Within RPBE ΔSCF on r2SCAN+rVV10 geometries, a Mo atom (in C6MoO5; bonded to 6 C) of reacted Mo(CO)6 (split into C6MoO5 (on Al) and O (on Al)) on bare Al(111) (coverage 0.91 per nm²) (remark: its lab check passed, but had no case like this; its calibration, in a metal, may not carry over; other products may be lower; less sure for a transition metal in a compound) is found to have a core-level Mo 3d5/2 binding energy (from the Fermi level, calibrated to one measured line) of 227.99 eV.
A surface Mo atom (bonded to 10 Mo, and to C of the adsorbate; level with the adsorbate-free surface's top heavy atom; one of 3 alike) beside intact adsorbed CoCp2 on clean Mo(110) surface (adsorbate coverage of 0.89 per nm²) was studied in RPBE ΔSCF on r2SCAN+rVV10 geometries (remark: its lab check passed, but had no case like this; partly dissociated, with a bond stretched by over 18%), where its core-level Mo 3d5/2 binding energy (from the Fermi level, calibrated to one measured line) equals 227.69 eV and its core-level Mo 3d5/2 binding-energy shift (relative to the substrate's own line) equals -0.21 eV.
A Mo atom (in a molecule with no bond to the surface; bonded to 4 N) of intact adsorbed Mo(NMe2)4 on (101) surface of α-cristobalite SiO2 with a single-silanol density of 4.9 nm⁻² (adsorbate coverage of 0.61 per nm²) was studied in HSE06 ΔSCF on r2SCAN+rVV10 geometries (remark: its lab check passed, but had no case like this; its calibration, in a metal, may not carry over; less sure for a transition metal in a compound), where its core-level Mo 3d5/2 binding energy (from the vacuum level of the adsorbate-free surface, calibrated to one measured line) equals 234.25 eV.